{"compound": "Ge3SnZr2O9", "space_group": "Cmmm", "system": "at 12 GPa", "method": "optB88-vdW", "remark": "doubtful", "reciprocal of the direction-averaged inverse hole effective mass [m₀]": 1.475}
{"compound": "HfInN2F", "space_group": "P-6m2", "method": "PBE", "reciprocal of the direction-averaged inverse hole effective mass [m₀]": 0.132}